Simulation summary

NaLi2AsO4 (Pmn21, orthorhombic)
functional: DFT-r2SCAN
volume per atom: 11.4 Å³ per atom

Cd7ZnTe8(100) surface (F-43m, cubic)
functional: r²SCAN+rVV10
surface energy: 0.45 J m-2

Y2MoO6 (P42/mnm, tetragonal)
functional: DFT-r2SCAN
K0: 172 GPa

Cd8Se7S (F-43m, cubic)
functional: r²SCAN+rVV10
enthalpy of formation: -0.73 eV atom⁻¹

half-Heusler titanium cobalt antimonide
functional: DFT-r2SCAN
ΔE (ZrBeSi-type phase − this phase): 349 meV per atom

Mn3Ni (I4/mmm)
functional: DFT-r2SCAN
net magnetization: 1.02 μB/atom

Mn2Ga (I4/mmm, tetragonal)
functional: PBEsol+DMFT at 600 K with a fixed double counting
smaller of the magnetic-ion shares of the valence and conduction band edge states in DMFT, taken as 0 when no gap exists or a wide band sets it: 0.00 %

lead dioxide (I-42d, tetragonal)
functional: AFQMC on cohesion (with the RPA's size correction)
cohesive energy from auxiliary-field quantum Monte Carlo: 3.616 eV atom⁻¹
correlation share of E_coh: 67 %
lab value: PbO2 (tetragonal, P42/mnm): cohesive energy = 3.3235 eV per atom (0 K)